DFT results

HSE06 on r2SCAN+rVV10 geometries gives an isolated Al2O3(001) slab of 6 cation layers built from the θ phase (C2/m) (-2% biaxially strained bare slab, indexed to a 11.8 × 2.9 × 5.6 Å cell) (remark: this method missed its lab check; the k-mesh can miss a band edge) an ionisation potential from the bulk valence band maximum averaged over the two faces of 7.95 eV.